When sodium cadmium tin sulfide (Na2CdSnS4) (Pc) is calculated with DFT (r2SCAN), the V/N is 27.1 A^3/atom.